Crystal  Space group  Theory  Remark  Result
SnGe2Si  I-42d  GW (G0W0@r²SCAN)  -  computed lowest direct bandgap 1.13 eV; spectral weight of the quasiparticle peak at the VBM 0.77; renormalisation factor Z at the conduction-band minimum 0.77; computed E_gap with SO coupling 0.93 eV; computed minimum direct band gap with spin-orbit coupling 1.04 eV
CsK2GaBr4  Cmcm  HSE06 hybrid DFT  -  computed lowest direct bandgap 3.73 eV; computed E_gap with SO coupling 3.68 eV
triclinic cobalt metavanadate  -  HSE06 hybrid DFT  -  computed lowest direct bandgap 2.85 eV
Ag6BrCl5  P3m1  HSE06 hybrid DFT  -  computed lowest direct bandgap 2.44 eV; computed E_gap with SO coupling 2.34 eV
C4H16Br6N2Sn  Pnnm  HSE06 hybrid DFT  -  computed lowest direct bandgap 2.83 eV; computed E_gap with SO coupling 2.79 eV; computed minimum direct band gap with spin-orbit coupling 2.79 eV
K2RhCl2F4  I4/mmm  HSE06 hybrid DFT  -  computed lowest direct bandgap 1.98 eV
AgWO4  P2/c  HSE06 hybrid DFT  -  computed lowest direct bandgap 1.50 eV
Cs2NiSF6  I4/mmm  HSE06 hybrid DFT  -  computed lowest direct bandgap 4.12 eV
BaZnVF7  P21/c  HSE06 hybrid DFT  -  computed lowest direct bandgap 3.62 eV
C18H16CoN6O2S2  P-1  HSE06 hybrid DFT  -  computed lowest direct bandgap 3.01 eV
C12H18O7  P-1  HSE06 hybrid DFT  -  computed lowest direct bandgap 5.52 eV; computed E_gap with SO coupling 5.52 eV
C11H15CuN3O5  P-1  HSE06 hybrid DFT  -  computed lowest direct bandgap 3.44 eV
SrYInCl6  P-31c  HSE06 hybrid DFT  -  computed lowest direct bandgap 4.53 eV; computed E_gap with SO coupling 4.40 eV
CaCN2 (calcium cyanamide)  Pnma  r2SCAN meta-GGA  -  computed lowest direct bandgap 4.60 eV
C5H17N2NaO11P2  P-1  HSE06 hybrid DFT  -  computed lowest direct bandgap 5.73 eV; computed E_gap with SO coupling 5.67 eV
K3SmTm2S6  C2/m  HSE06 hybrid DFT  4f levels left out  computed lowest direct bandgap 3.65 eV